DFT (r2SCAN) predicts that monoclinic CuPt$_{2}$S$_{4}$ (P2/m) (at T = 300 K) has a lattice thermal conductivity κ$_{L}$ of an individual 100 nm crystallite along the a axis of 5.2 W/(m·K), a b-axis κ$_{ph}$ within one 100 nm crystallite of 5.0 W/(m·K) and a lattice thermal conductivity κ$_{L}$ of an individual 100 nm crystallite along the c axis of 3.9 W/(m·K).
hybrid DFT (HSE06) gives the P 2p3/2 core level of CuAu-ordered Ga2AsP (P-4m2) an electron binding energy with the valence band edge E$_{v}$ taken as zero of 128.19 eV.